Computed values

Task: estimate the r²SCAN+D3(BJ) result for BaVZnF6 [P312].
Answer: largest spin moment on one atom 2.426 μB

Q: What does DFT (PBEsol) give for In2AlP2As [P-3m1]?
A: The elastic constant C33 is 124.1 GPa, the elastic constant C44 is 47.34 GPa, the Drude plasma energy (mean over directions) is 5.324 eV, the Drude plasma energy (in the basal plane) is 5.312 eV, the Drude plasma energy (along c) is 5.347 eV and the resistivity times mean free path, ρλ (mean over directions) is 13.23 10⁻¹⁶ Ω m².

Task: estimate the DFT (PBEsol) result for Ta3W2Mo [P4/mmm].
Answer: resistivity times mean free path, ρλ (in the basal plane) 6.457 10⁻¹⁶ Ω m², resistivity times mean free path, ρλ (along c) 7.601 10⁻¹⁶ Ω m², Poisson's ratio (Hill average) 0.358, longitudinal speed of sound in a polycrystal 4.642 km/s, transverse speed of sound in a polycrystal 2.184 km/s and elastic Debye temperature 287.8 K

Q: What does vdW-DF2 give for KHF₂ [R3̄m, #166]?
A: The calculated band gap is 6.09 eV.

Q: What does r²SCAN+D4 give for cubic CdS [F4̄3m, #216] (+2.4% strain along [111], no Poisson relaxation)?
A: The mean electronic relative permittivity is 5.526 and the long-wavelength refractive index (mean over directions) is 2.351.
In the lab, unstrained CdS (hawleyite, F-43m) shows a refractive index of 2.5 (at 589 nm). In the lab, unstrained CdS (zincblende, F-43m) shows an electronic permittivity of 5.27.

Task: estimate the DFT (PBEsol) result for Co₄PtNi [P6/mmm, #191] (at 6 gigapascals).
Answer: net magnetic moment 1.32 μB per atom

Task: estimate the r2SCAN meta-GGA result for Cd4ZnSe5 [I-4m2].
Answer: hole mass (harmonic mean over directions) 0.246 m_e

Q: What does DFT (PBEsol) give for ordered Ba₀.₂₅Sr₀.₇₅Al₂ [P3m1, #156]?
A: The volume is 23.5 Å³ per atom.

Q: What does TPSS give for TaNiGa [F-43m] (+1% biaxial strain in the (001) plane)?
A: The energy relative to the unstrained cell is 2.815 meV/atom and the mean in-plane stress, positive in tension is 3.093 GPa.

Task: estimate the r2SCAN meta-GGA result for CaTlInBr₄ [Cm, #8].
Answer: hole mass (harmonic mean over directions) 1.772 m_e, highest zone-centre vibration of the computed cell 203.1 cm⁻¹ and energy of mixing from CaTl2Br4 and CaIn2Br4 in the C2/m structure 2.486 meV/atom

Q: What does HSE06 hybrid DFT give for YZrCd₂ [P4/mmm, #123]?
A: The density of states within about 0.4 eV of the Fermi level is 0.639 states/eV per atom and the highest zone-centre vibration of the computed cell is 175.5 cm⁻¹.

Q: What does r2SCAN meta-GGA give for Cs2CaCd2S4 [C2/m]?
A: The shortest distance from Cd to its first shell of neighbours is 2.468 Å and the longest distance from Cd to its first shell of neighbours is 2.670 Å.